When USn (space group R-3m) is calculated with PBEsol, the lowest zone-centre optic mode frequency (negative when imaginary) is 60.22 1/cm.
We ran PET-MAD-S 1.6 (machine-learned potential) on NbGe (space group Immm) (+1.5% uniaxial strain along [100]) and found that its V/N is 17.6 Å3/atom.
We ran rev-vdW-DF2 on Mn2IrNi3Ga2 (space group P-4m2, tetragonal) and found that its net magnetic moment μ is 1.00 μ_B/atom.
When HfO2 (space group Pbcn, orthorhombic) (-1.5% uniaxial strain along [001]) is calculated with GLLB-SC (remark: doubtful), the directional harmonic mean hole mass ⟨1/m_h*⟩⁻¹ is 2.829 m0.
We ran r2SCAN on Co3PtCu3 (space group R3m, rhombohedral) and found that its net magnetic moment μ is 0.81 μ_B/atom.
When TaNbVWTe8 (space group Cm, monoclinic) (+3% biaxial strain in the (100) plane) is calculated with rVV10, the average DOS within approximately ±0.4 eV of the Fermi level is 0.613 states/eV per atom, the spin polarization near E_F is -9.29 %, the maximum local spin moment is 1.327 Bohr magnetons, the strain energy per atom is 16.54 meV atom⁻¹ and the mean in-plane stress (negative in compression) is 3.098 GPa.
We ran GFN1-xTB (tight binding) on Al2B6N5P3 (space group P3m1, trigonal) (+1% uniaxial strain along [1-100]) and found that its strain energy per atom is 0.760 meV atom⁻¹ and its σ_uniaxial (tensile > 0) is 2.618 GPa.
When Sc4RuAu2Ga (space group R-3m, rhombohedral) is calculated with HSE06 (remark: without LO-TO splitting), the top zone-centre optical mode is 246 1/cm.
When ScMnGa (space group P4/nmm, tetragonal) is calculated with r2SCAN (remark: doubtful), the C44 is 54.22 GPa, the orbital part of the moment on the most strongly magnetic element is 0.007 Bohr magnetons and the ν (Hill average) is 0.259.
We ran rev-vdW-DF2 on Sn4H8N2S2 (space group C2/c, monoclinic) and found that its directional harmonic mean hole mass ⟨1/m_h*⟩⁻¹ is 2.166 m0.
When ordered Hf1.5Zr0.5Ni2GaSb (space group C2, monoclinic) is calculated with HSE06, the V/N is 17.6 Å3/atom.
When Rh4AuMg3 (space group P4/mmm, tetragonal) is calculated with r2SCAN, the formation enthalpy is -0.31 eV/atom.
We ran MACE-MPA-0 (machine-learned potential) on SrPb2Sb2 (space group R-3m, rhombohedral) and found that its C44 is 7.58 GPa, its ν (Hill average) is 0.289, its longitudinal wave speed c_L in a polycrystal is 2.026 km/s, its polycrystalline shear wave velocity is 1.103 km/s and its Debye temperature Θ_D from the average sound velocity is 110.1 K.
We ran MACE-MPA-0 (machine-learned potential) on Pu2O2Te (space group P-3m1) and found that its V/N is 20.0 Å3/atom.
When Ta12NiRh3 (space group Fm-3, cubic) is calculated with PET-OMat-S (machine-learned potential), the longitudinal wave speed c_L in a polycrystal is 4.499 km/s, the polycrystalline shear wave velocity is 2.318 km/s and the Debye temperature Θ_D from the average sound velocity is 300.4 K.
We ran N12-SX on TaMoSi2C4 (space group P3m1, trigonal) (P3m1 order with 20% unlike pairs) and found that its average DOS within approximately ±0.4 eV of the Fermi level is 0.270 states/eV per atom.